Computed values

orthorhombic RaBa(O2)2 (Pnma), (401) facet; band alignment in G0W0 (on r2SCAN's bands); IP (G0W0) 5.48 eV; EA (G0W0) 0.09 eV
orthorhombic ZnInSnN3 (Pnnm), copper at an interstitial site; DFT (r2SCAN) (remark: may include the filling of a band); binding energy for single-Cu insertion -1.85 eV
rhombohedral ordered In0.5Ga0.5F3 (R-3), (01-15) facet; r2SCAN+rVV10; ionization energy (IE) calculated with a semilocal XC functional 11.25 eV; electron affinity χ from a semilocal functional 5.72 eV
trigonal LaCdAsSe (P3m1), (01-11) facet; r2SCAN+rVV10 (remark: may be polar); surface energy γ 0.70 J/m²
4H-gallium arsenide, (11-20) facet; DFT (LDA); surface energy γ 0.75 J/m²; vs observed: GaAs (zinc-blende, F-43m): surface energy = 0.86 J/m² ((110) face)
Si29S (I-4); DFT (r2SCAN); net magnetic moment μ 0.00 Bohr magnetons per atom
cubic CoGa7Sb8 (F-43m), (110) facet; RPBE; energy of hydrogen adsorption with the revised Perdew–Burke–Ernzerhof (RPBE) functional 0.01 eV
tetragonal NiPb (P4/nmm); DFT (r2SCAN); B_0 56 GPa
monoclinic K8FeSb7S16 (C2); r2SCAN+rVV10; maximum local magnetic moment 3.63 μB; saturation magnetisation μ_0M_s 0.00 T; energy of the lowest non-ferromagnetic order relative to the ferromagnetic state -6 meV per magnetic atom
cubic FeCo2Be (Fm-3m); DFT (r2SCAN); ΔH_f -0.15 eV atom⁻¹
tetragonal V8Si9As7 (P4mm); DFT (r2SCAN); net magnetic moment μ 0.00 Bohr magnetons per atom
NaLaOTe (P4/nmm); hybrid DFT (HSE06); theoretical direct band gap 3.25 eV; theoretical band-gap energy (incl. SOC) 2.64 eV
tetragonal Lu2GaSi2 (P4/mbm); DFT (r2SCAN); net magnetic moment μ 0.00 Bohr magnetons per atom
hexagonal BaPtGe (P-6m2); DFT (r2SCAN); maximum local magnetic moment 0.04 μB; saturation magnetisation μ_0M_s 0.03 T; abs((N_↑ − N_↓)/(N_↑ + N_↓)) at E_F 20 %
tetragonal Ti10V2Mo4N15 (I4/mmm), (001) facet, slab: large; DFT (r2SCAN); E_ads(H) from r2SCAN -0.50 eV; E_ads(N) from r2SCAN -1.31 eV; E_ads(H) − E_ads(N) (r2SCAN) 0.81 eV
orthorhombic TaW2B3 (Cmcm); DFT (r2SCAN); volumetric mass density 15.13 g/cm3; energy above the convex hull of competing phases 21 meV atom⁻¹; E_coh 7.61 eV atom⁻¹; total density of states (TDOS) at E_F 0.31 per eV per atom